Simulation summary

optB88-vdW on rev-vdW-DF2 geometries gives an ordered monolayer of the phosphonic acid C11H26NO3P (R-PO(OH)2 → RPO3H* + ½ H2, R = 11-aminoundecyl) on unmodified platinum (111) (4.28 × 10¹⁴ molecules/cm², 2 per cell) (remark: not checked against measurements; noisy by about 0.05 eV) a bare-surface work function Φ_0 of 6.00 eV.